{"formula": "AlGaSe5", "sg": "#82", "case": "at a pressure of 2 GPa", "xc": "r2SCAN+D3(BJ)-ATM", "calculated minimum vertical band gap [eV]": 2.110}
{"formula": "KCl2", "sg": "#139", "xc": "r²SCAN", "wavenumber of the lowest-lying optical phonon at the Brillouin zone centre (negative if imaginary) [cm-1]": 36.56, "mean high-frequency relative permittivity": 2.848, "orientationally averaged refractive index in the long-wavelength limit": 1.688, "birefringence n∥ − n⊥ relative to the optic axis": 0.644}